Q: What does r2SCAN give for IrGeP in Pmn21?
A: The compression modulus is 183 GPa.

Q: What does r2SCAN+rVV10 shifted to the HSE06 gap give for NaAc5S8 in I-4, #82?
A: The direct absorption edge (α = 1 μm⁻¹) is 3.49 eV, the calculated absorption edge offset above E_g is 0.36 eV, the direct absorption edge (α = 10 μm⁻¹) is 3.82 eV, the 589 nm absorption coefficient due to k-conserving transitions is 0.00 per μm and the theoretical maximum power conversion efficiency of a 0.5 μm thick solar cell from direct absorption is 1.6 %.